At the HSE level, Ac2MoH6 in Fm-3m shows a computed bandgap of 0.64 eV.
According to r²SCAN, Ni₂HfSi₃ in I4/mmm, No. 139 has a computed bandgap of 0.00 eV.
According to HSE, MoZr₃O₈ in I4̄2m, No. 121 has a computed bandgap of 3.23 eV.
At the r²SCAN level, FePbAs in Pmma shows a computed bandgap of 0.00 eV.